Computed values

With DFT-r2SCAN, we obtain for Bi3In5O12 [Ia-3d] a computed band gap of 2.87 eV.
Calculations on tetragonal SrAcCrO$_{4}$ [I4mm, tetragonal] with DFT-HSE06 yield a computed band gap of 3.86 eV.
Calculations on hexagonal Sr$_{6}$GaN$_{5}$ [P6$_{3}$/mcm, hexagonal] with DD-r²SCANH with spin-orbit coupling yield a computed band gap of 1.55 eV.
With DFT-HSE06, we obtain for monoclinic Li$_{3}$Zn$_{3}$Ti$_{6}$O$_{16}$ [P2$_{1}$, monoclinic] a computed band gap of 1.56 eV.
Calculations on monoclinic Mg$_{7}$In$_{5}$ [C2/m, monoclinic] with DFT-r2SCAN yield a computed band gap of 0.00 eV.
With DFT-HSE06, we obtain for cubic Sr$_{4}$Al$_{6}$O$_{13}$ [I$\bar{4}$3m, cubic] a computed band gap of 4.92 eV.
Calculations on monoclinic CdZn$_{2}$S$_{3}$ [Cc, monoclinic] with DD-r²SCANH with spin-orbit coupling yield a computed band gap of 3.33 eV.
With HSE06+D3, we obtain for tetragonal BaAgSeF [P4/nmm, tetragonal] a computed band gap of 2.42 eV.
With DFT-HSE06, we obtain for TlCuZrS3 [Cmcm] a computed band gap of 1.55 eV.
With DFT-HSE06, we obtain for monoclinic KCuTe$_{2}$ [P2$_{1}$/c, monoclinic] a computed band gap of 1.39 eV.
With DFT-r2SCAN, we obtain for hexagonal ScPd$_{2}$Al$_{3}$ [P6/mmm, hexagonal] a computed band gap of 0.00 eV.
With r²SCAN+rVV10, we obtain for KSn2Se3 [P-3m1] a computed band gap of 0.00 eV.